Computed values

When the reaction O-Ni(C5H5)* + N2H4 → O-Ni(NHNH2)* + CpH (co-reactant's ligand exchange; following O-H* + NiCp2 → O-Ni(C5H5)* + CpH; the grafted Ni is bonded to one O of the surface) on α-cristobalite SiO2(101) with 4.9 single silanols per nm² (1.63 nm² cell) is calculated with transition-state theory on HSE06-D3(BJ)//r2SCAN+rVV10 (remark: r2SCAN+rVV10 missed its lab check on barriers; the products lie above the transition state), the common logarithm of the barrier-crossing frequency per free site, in s⁻¹, from the gas at 1 Torr and 200 °C is -4.7, the common logarithm of the barrier-crossing frequency per free site, in s⁻¹, from the gas at 1 Torr and 300 °C is -3.8, the common logarithm of the barrier-crossing frequency per free site, in s⁻¹, from the gas at 1 Torr and 400 °C is -3.1, the log10 k_ads→TS (k in s⁻¹) at 100 °C is -8.5, the log10 k_ads→TS (k in s⁻¹) at 200 °C is -4.1 and the log10 k_ads→TS (k in s⁻¹) at 300 °C is -1.2.